Task: estimate the HSE06 on r2SCAN geometries result for an O atom (bonded to 1 Ga and 3 Zn; 3.18 Å from the defect) at an O vacancy (charge +2; the missing O was bonded to 1 In, 1 Ga and 2 Zn; nearest metals In at 2.4 Å, Zn at 2.4 Å, Ga at 2.6 Å, Zn at 3.0 Å and Zn at 3.2 Å) in InGaZnO4 (amorphous, quench rate = 270 K/ps) (remark: such values missed their lab check; a learned potential made the glass).
Answer: electric quadrupole coupling constant C_Q of the O-17 nucleus 2.43 MHz